Computed values

When Al3CoAg2 (space group P4/mmm) is calculated with DFT-HSE06 (remark: without LO-TO splitting), the highest Γ-point phonon frequency is 377 cm⁻¹.

When TlLi2SbBr6 (space group R-3) is calculated with PET-OMat-S (machine-learned potential) (remark: without LO-TO splitting), the highest Γ-point phonon frequency is 240 cm⁻¹.

When NbCsOBrCl3 (space group P1) (in the unit cell of CsVOBrCl3) is calculated with PET-OMAD-S (machine-learned potential) (remark: without LO-TO splitting), the highest Γ-point phonon frequency is 929 cm⁻¹.

When GaY (space group Cmcm) is calculated with DFT-PBEsol (remark: without LO-TO splitting), the highest Γ-point phonon frequency is 204 cm⁻¹.

When Ru2CuAg (space group Pmmm) is calculated with PET-OMAD-S (machine-learned potential) (remark: without LO-TO splitting), the highest Γ-point phonon frequency is 240 cm⁻¹.

When CrLi2OCl5 (space group Cm) is calculated with PET-OMat-S (machine-learned potential) (remark: without LO-TO splitting), the highest Γ-point phonon frequency is 941 cm⁻¹.

When RbHS (rubidium hydrosulfide) (space group Cmcm) is calculated with r2SCAN+D3(BJ)-ATM (remark: without LO-TO splitting), the highest Γ-point phonon frequency is 2636 cm⁻¹.

We ran r2SCAN+D3(BJ)-ATM on La3O4Br (space group P4/mmm) (remark: without LO-TO splitting) and found that its highest Γ-point phonon frequency is 524 cm⁻¹.

When Si4C3Ge (space group Pmm2) (biaxially strained by +1% in the (001) plane) is calculated with DFT-PBEsol (remark: without LO-TO splitting), the highest Γ-point phonon frequency is 788 cm⁻¹.

We ran MEAM (force field) on L12 Co3Ti (biaxially strained by -2.4% in the (110) plane) (remark: without LO-TO splitting) and found that its highest Γ-point phonon frequency is 310 cm⁻¹.

We ran DFT-HSE06 on Al4Ni3Fe (space group P4/mmm) (biaxially strained by +1.2% in the (100) plane) (remark: without LO-TO splitting) and found that its highest Γ-point phonon frequency is 423 cm⁻¹.

When GaYO3 (space group Pcca) is calculated with MACE-MPA-0+D3(BJ) (machine-learned potential) (remark: without LO-TO splitting), the highest Γ-point phonon frequency is 709 cm⁻¹.